Calculated properties

rev-vdW-DF2 run on a-SiO2 surface at a coverage of 4.1 OH/nm², band of the O-H stretch of hydrogen-bonded OH bonded to Si (the lower in wavenumber of 2 such; one mode per cell) at the reacting site after the step O-SiHCl2* + H2O → O-SiHCl(OH)* + HCl (earlier: SiHCl3 binds at O-H and loses Cl as HCl), 1.5 nm² cell (remark: such values missed their lab check in r2SCAN+rVV10; one small patch, and a learned potential made the glass; the product may have lower forms) finished: harmonic frequency = 3047 1/cm
RPBE run on tetragonal WSi2 [I4/mmm] (remark: not checked against measurements) finished: specific Sharvin conductance, (001) plane = 0.145 ×10¹⁵ S/m², specific Sharvin conductance, (100) plane = 0.133 ×10¹⁵ S/m², specific Sharvin conductance, (110) plane = 0.135 ×10¹⁵ S/m², specific Sharvin conductance, (101) plane = 0.152 ×10¹⁵ S/m², specific Sharvin conductance, (111) plane = 0.145 ×10¹⁵ S/m², direction-averaged specific Sharvin conductance = 0.153 ×10¹⁵ S/m²
transition-state theory on HSE06-D3(BJ)//r²SCAN+rVV10 run on a-WO3 with 4.1 OH/nm² (W native oxide model), reaction O-H* + MoO2Cl2 → O-MoO2Cl* + HCl at a full inhibitor layer of butanethiol (bound by BuSH + OH* → C4H9S* + H2O; 4.1 per nm²), less one molecule per cell,, 1.46 nm² cell, gas at 10 Pa (remark: not checked against measurements; one patch of a glass that a learned potential made; with estimated vibrations) finished: log10 of the net rate per site in s⁻¹ at 250 °C, ignoring competing reactions = -2.6, log10 of the net rate per site in s⁻¹ at 400 °C, ignoring competing reactions = -2.2, log10 of the net rate per site in s⁻¹ at 550 °C, ignoring competing reactions = -2.0
HISS + one-dimensional multiphonon theory with HSE06 coupling run on beta-Si3N4 [P63/m], Si on the N site (Si_N), on the N site with 3 Si neighbours at a mean 1.73 Å, net spin 1 μB at charge 0 and 0 μB at charge -1, in a metastable form at charge -1 (remark: one charge is never the lowest (negative U); depends on where the coupling is taken; such values missed their lab check badly, and real capture can be far faster) finished: electron capture cross-section σn at room temperature via direct multiphonon emission, defect charge q = 0 before capture = 1.9e-19 cm²